## Si2CN4 in Aea2, interstitial Pd
DD-RSH-CAM results
nearest-neighbour distance d_NN of Pd (neighbour: N), charge +2: 2.06 Å
nearest-neighbour distance d_NN of Pd (neighbour: N), charge +1: 2.25 Å
nearest-neighbour distance d_NN of Pd (neighbour: N), charge 0: 2.08 Å
nearest-neighbour distance d_NN of Pd (neighbour: C), charge -1: 2.03 Å
nearest-neighbour distance d_NN of Pd (neighbour: C), charge -2: 2.03 Å
nearest-neighbour distance d_NN of Pd (neighbour: C), charge -3: 1.98 Å

## wurtzite indium(III) nitride in P6_3mc, no. 186, palladium interstitial
r²SCAN results
remark: this charge state isn't settled
nearest-neighbour distance d_NN of Pd (neighbour: N), charge +2: 2.27 Å